Computed values

Q: What does RPBE give for Ag_Ni in MnP-type NiSi (remark: not checked against measurements)?
A: The V_rel is 9.7 Å3, the slope of the defect formation energy versus biaxial strain in the (001) plane (tensile positive) is -121 meV/% and the strain coefficient of the formation energy for uniaxial stress along [100], tension positive is -31 meV/%.

Task: estimate the optB88-vdW//r2SCAN+rVV10 result for MoO2Cl2 adsorbed on a full inhibitor layer of butanethiol (bound by BuSH + OH* → C4H9S* + H2O; 2.7 per nm²) on amorphous TiO2 with 4.1×10¹⁴ OH/cm² (lateral cell area: 1.46 nm²) (remark: not checked against measurements; one patch of a glass that a learned potential made).
Answer: molecular adsorption energy (negative if bound) -1.32 eV